Calculated properties

CuS₂SeY₄ [P2/m, #10], scandium replacing yttrium (next to 2 Cu, 3 S and 1 Se), 1/16 substitution
functional: DFT (PBEsol)
energy of substitution: 0.4 eV

Pt₃Si₃Ti₂Zr [P3m1, #156], arsenic replacing silicon (site 1 of 3), 1/12 substitution
functional: r2SCAN meta-GGA
energy of substitution: 1.0 eV

Ag₄Al₅Ca₂ [Fmmm, #69], cadmium replacing aluminum (site 3 of 3), 1/15 substitution
functional: PET-OMat-S (machine-learned potential)
energy of substitution: 0.1 eV

Ag₂Cu₂S₄Ti [I-42m, #121], hafnium replacing titanium, 1/4 substitution
functional: r2SCAN meta-GGA
energy of substitution: 0.1 eV

A15 AuNb₃, calcium replacing niobium, 1/24 substitution
functional: DFT (PBEsol)
energy of substitution: 1.3 eV

TiMoAlN [P63mc], V substituting for Mo, 1 in 8
functional: PET-OMAD-S (machine-learned potential)
energy of substitution: -1.0 eV

Al₄C₅Zr₂ [R-3m, #166], lanthanum replacing zirconium, 1/8 substitution
functional: r2SCAN meta-GGA
energy of substitution: 3.9 eV

GaSe₂TeY₄ [P2/m, #10], aluminum replacing gallium, 1/4 substitution
functional: DFT-LDA
remark: doubtful: it includes the strain energy of another functional's geometry
energy of substitution: 0.9 eV

InMgN₃Si [Cc, #9], germanium replacing silicon, 1/8 substitution
functional: DFT (PBEsol)
remark: doubtful: the cell isn't fully relaxed
energy of substitution: 2.4 eV

Ga₅InS₆ [P3m1, #156], aluminum replacing indium, 1/4 substitution
functional: r²SCAN+D3(BJ)
energy of substitution: -1.0 eV

MoPAs [C2/m], Se substituting for P, 1 in 12
functional: DFT (PBEsol)
energy of substitution: 0.9 eV

InMg₅ [C2/m, #12], calcium replacing magnesium (site 3 of 3), 1/45 substitution
functional: r2SCAN meta-GGA
energy of substitution: -0.1 eV

SrCa2ZnO4 [Cmcm], Hg substituting for Zn, 1 in 4
functional: optPBE-vdW
remark: doubtful: it includes the strain energy of another functional's geometry
energy of substitution: 3.3 eV

B₄ReU [Cmmm, #65], hafnium replacing uranium, 1/4 substitution
functional: PET-OMat-S (machine-learned potential)
energy of substitution: 0.1 eV

baddeleyite (zirconium dioxide), gadolinium replacing zirconium, 1/8 substitution
functional: HSE06 hybrid DFT
remark: doubtful: it includes the strain energy of another functional's geometry
energy of substitution: 3.8 eV

ilmenite-type calcium tin oxide, silver replacing calcium, 1/8 substitution
functional: HSE06 hybrid DFT
remark: doubtful: it includes the strain energy of another functional's geometry
energy of substitution: 7.5 eV

Ir₂PdZr [P4/mmm, #123], scandium replacing zirconium, 1/8 substitution
functional: PET-OMat-S (machine-learned potential)
energy of substitution: 0.4 eV

ilmenite-type zinc metastannate [R-3, #148], calcium replacing zinc, 1/8 substitution
functional: optB88-vdW
remark: doubtful: it includes the strain energy of another functional's geometry
energy of substitution: -3.7 eV

Ag₅Pd₄ [C2/m, #12], indium replacing palladium (next to 8 Ag and 4 Pd), 1/16 substitution
functional: r2SCAN meta-GGA
energy of substitution: -1.0 eV

Cu₂YZn₃ [P6/mmm, #191], platinum replacing copper, 1/12 substitution
functional: r2SCAN meta-GGA
energy of substitution: -1.4 eV

AgGaPdPt [P4mm, #99], tin replacing gallium, 1/8 substitution
functional: r2SCAN meta-GGA
energy of substitution: 1.1 eV

cubic Laves phase Co₂Nb, tin replacing cobalt, 1/16 substitution
functional: DFT-LDA
remark: doubtful: it includes the strain energy of another functional's geometry
energy of substitution: 0.7 eV

CLu₃Tl [Pm-3m, #221], chlorine replacing carbon, 1/8 substitution
functional: PET-OMAD-S (machine-learned potential)
energy of substitution: -0.4 eV

Ca₃Cu₃Zn₈ [C2/m, #12], nickel replacing zinc (5-fold site), 1/16 substitution
functional: r2SCAN meta-GGA
energy of substitution: 0.4 eV

HfK₃O₉Ta₂ [P-3m1, #164], antimony replacing tantalum, 1/6 substitution
functional: r2SCAN meta-GGA
energy of substitution: 5.7 eV

Na2TcI6 [R-3], Te substituting for I, 1 in 24
functional: r²SCAN-L
remark: doubtful: it includes the strain energy of another functional's geometry
energy of substitution: 0.7 eV

Ti9NbZn2 [P4/mmm], Mg substituting for Ti (site 2 of 4), 1 in 18
functional: PET-OMAD-S (machine-learned potential)
energy of substitution: 0.7 eV

BS₃Te₄Y₈ [R-3m, #166], selenium replacing sulfur, 1/6 substitution
functional: r²SCAN+SOC
remark: doubtful: it includes the strain energy of another functional's geometry
energy of substitution: 0.5 eV

C₆Cr₂₃ [Fm-3m, #225], scandium replacing chromium (12-fold site), 1/23 substitution
functional: DFT (PBEsol)
energy of substitution: 0.5 eV

4Hb-TaSe2 [P63/mmc], Br substituting for Se (site 2 of 2), 1 in 32
functional: r²SCAN+SOC
remark: doubtful: it includes the strain energy of another functional's geometry
energy of substitution: -0.4 eV

SnSb2Te4 [R-3m], Re substituting for Sb, 1 in 8
functional: r²SCAN+rVV10
energy of substitution: 2.0 eV

BiLiSr [Pnma, #62], sodium replacing strontium, 1/8 substitution
functional: BEEF-vdW
energy of substitution: 1.4 eV